| Compound | Space group | Case | Method | Remark | Result |
|---|---|---|---|---|---|
| Hf1 Pt2 Se8 Sn1 | No. 12 | - | optB88-vdW | - | density of electronic states g(E) within roughly 0.4 eV on either side of the Fermi level 0.251 states/eV per atom |
| Mo2 Nb1 Se8 Ti1 | No. 25 | - | rVV10 | - | density of electronic states g(E) within roughly 0.4 eV on either side of the Fermi level 0.632 states/eV per atom |
| Hf2 S1 Se5 Ta1 | - | neutral selenium vacancy (V_Se) (site 1 of 5) in a sheet, supercell of 27 atoms | r2SCAN | doubtful | density of electronic states g(E) within roughly 0.4 eV on either side of the Fermi level 0.339 states/eV per atom |
| N1 Si3 Zr5 | No. 193 | substitutional molybdenum on the zirconium site (Mo_Zr) (8-fold site), 1/20 substitution | PBEsol | - | density of electronic states g(E) within roughly 0.4 eV on either side of the Fermi level 0.398 states/eV per atom |
| delafossite PtCoO2 | - | - | LDA | - | density of electronic states g(E) within roughly 0.4 eV on either side of the Fermi level 0.264 states/eV per atom |
| Ga1 Ge1 Ru4 Zn2 | No. 123 | - | MS1 | - | density of electronic states g(E) within roughly 0.4 eV on either side of the Fermi level 0.987 states/eV per atom |
| C7 Ta5 Ti2 | No. 166 | substitutional silicon on the carbon site (Si_C) (site 1 of 4), x_Si = 4.76% | PBEsol | - | density of electronic states g(E) within roughly 0.4 eV on either side of the Fermi level 0.305 states/eV per atom |
| CaPtPdAl2 | P4/nmm | - | HSE06 | - | density of electronic states g(E) within roughly 0.4 eV on either side of the Fermi level 0.381 states/eV per atom |
| Ba2 O6 Pb1 Ru1 | No. 87 | - | r2SCAN+rVV10 | - | density of electronic states g(E) within roughly 0.4 eV on either side of the Fermi level 0.139 states/eV per atom; spin polarization near EF 2.43 %; maximum local spin moment 1.838 Bohr magnetons |
| O9 Rh1 Sr3 Ti2 | No. 164 | substitutional iron on the titanium site (Fe_Ti), 1/6 substitution | PBEsol | doubtful: the cell isn't fully relaxed | density of electronic states g(E) within roughly 0.4 eV on either side of the Fermi level 0.294 states/eV per atom; spin polarization near EF -33.98 %; net spin magnetisation per cell 4.992 Bohr magnetons; maximum local spin moment 1.841 Bohr magnetons |
| La3 Rh8 Sr1 | No. 160 | neutral rhodium vacancy (V_Rh) (site 4 of 4), supercell of 36 atoms | PBEsol | - | density of electronic states g(E) within roughly 0.4 eV on either side of the Fermi level 0.769 states/eV per atom |
| As2 Fe1 Nb6 | No. 157 | - | rMGGAC | - | density of electronic states g(E) within roughly 0.4 eV on either side of the Fermi level 0.646 states/eV per atom |